First-principles data

compound  functional  net moment [μB/atom]
1T-FeI₂  DFT-LDA  0.0